Computed values

formula, symmetry, system, theory, calculated VBM–CBM gap [eV]
tetragonal GaAlCo4Nb2, No. 123, 1/1 superlattice, PBEsol, 0.00